Calculations on Fe2Pd3Ni (space group #12) with GGA-PBEsol yield a V/N of 13.0 A^3/atom. With mBEEF, we obtain for a (0001)-oriented surface of MgCu2Zn4 (space group #166) (film thickness 18.5 Å) a vacuum work function of 3.95 eV. Calculations on an As-on-Se substitution (As_Se) in Ag3TeSe3Br (space group #160) (1 of 12 replaced) with MACE-MPA-0+D3(BJ) (machine-learned potential) yield an energy of substitution of 0.71 eV. With HSE12s, we obtain for a (110)-oriented surface of TaSi2C3 (space group #36) (film thickness 14.8 Å) a theoretical energy band gap of 0.00 eV. Calculations on a neutral P interstitial (P_i) in Ca4GaP (space group #123) (24-site supercell, all Δμ = 0 relative to the elemental phases) with DFT-LDA (remark: doubtful: it includes the strain energy of another functional's geometry) yield a ΔEf of -2.00 eV. Calculations on a Mg-on-Ti substitution (Mg_Ti) in tetragonal strontium titanate (space group #140) (1 of 8 replaced) with r²SCAN yield a cell parameter a of 5.544 Å, a c lattice constant of 7.847 Å, an average distance from the impurity site to the 6 nearest atoms of 2.034 Å and a ΔV/V (per-atom volumes) of 1.200 %. With r²SCAN, we obtain for the (001) surface of Ga2Al5N7 (space group C2/m) (12.8 Å film) an E_vac − E_CBM of 3.13 eV. With HSE, we obtain for Sc6Si2C (space group #225) a mean density of states in a window of roughly ±0.2 eV centred on EF of 0.808 states/eV per atom. Calculations on WIrO6 (space group Fm-3m) with HSE yield a mean density of states in a window of roughly ±0.4 eV centred on EF of 0.461 states/eV per atom. With PET-OMat-S (machine-learned potential), we obtain for a (100)-oriented surface of CdZnS2 (space group #115) (film thickness 9.8 Å) a surface energy γ of 0.36 J/m^2. With PBEsol+DMFT, we obtain for Hg substituting for Ag in CrAg3Se4 (space group P-43m) (1 in 12) a largest screened d-shell local moment in the paramagnetic phase of 2.158 μB and a largest unscreened (instantaneous) d-shell local moment of 2.704 μB. With HISS, we obtain for a Cl-on-S substitution (Cl_S) (site 2 of 2) in Sc6Ge2PS3 (space group #2) (1 of 9 replaced) a mean density of states in a window of roughly ±0.4 eV centred on EF of 0.201 states/eV per atom. With TM, we obtain for Ti2ZnAl (space group #123) a mean density of states in a window of roughly ±0.4 eV centred on EF of 0.932 states/eV per atom. Calculations on the (100) surface of TiWO3 (space group C2/m) (10.4 Å film) with LDA+U (remark: doubtful: it includes the strain energy of another functional's geometry) yield a surface energy γ of 1.59 J/m^2. Calculations on a 2D slab of Ge2PtS2Te2 (space group #12) (layer count 1) with r²SCAN+D3(BJ) yield a cleavage energy Ecl of 0.39 J/m^2. With r²SCAN, we obtain for a Fe-on-Zn substitution (Fe_Zn) (site 3 of 6) in Zn8SSe7 (space group #1) (1 of 24 replaced) a total spin moment ms of the cell of 4 μB and a largest single-site spin moment (m_max) of 3.431 μB. Calculations on a Sb-on-Si substitution (Sb_Si) in Fe5Ga2Si (space group #139) (1 of 4 replaced) with vdW-DF2 yield a mean density of states in a window of roughly ±0.4 eV centred on EF of 0.848 states/eV per atom, a spin polarization near the Fermi level of 15.80 %, a total spin moment ms of the cell of 10.68 μB and a largest single-site spin moment (m_max) of 2.179 μB. Calculations on VCo3 (space group Pm-3m) with vdW-DF-C09 yield a mean density of states in a window of roughly ±0.4 eV centred on EF of 1.021 states/eV per atom. Calculations on Mg2Ac4Ni2O11N (space group #123) (middle dopant pair) with r²SCAN (remark: doubtful: the cell's symmetry or starting geometry may have kept it from a lower structure) yield a theoretical energy of the lowest unoccupied state relative to the highest occupied state of 0.104 eV. With GGA-PBEsol, we obtain for a (110)-oriented surface of Y2HfP3 (space group #139) (film thickness 13.6 Å) a vacuum work function of 3.56 eV. Calculations on a (010)-oriented surface of Mn2TiS4 (space group #12) (film thickness 6.6 Å) with PBEsol+DMFT yield a largest screened d-shell local moment in the paramagnetic phase of 3.807 μB and a largest unscreened (instantaneous) d-shell local moment of 3.942 μB. Calculations on YHf2Rh3 (space group #123) with GGA-PBEsol yield a V/N of 17.8 A^3/atom. With HSE, we obtain for Rb2MgCdF6 (space group #225) a theoretical maximum bandgap in the neighbourhood of the Fermi energy of 7.288 eV and a theoretical energy of the lowest unoccupied state relative to the highest occupied state of 7.288 eV. With r²SCAN, we obtain for NiIn3 (space group #136) a compression modulus of 69 GPa.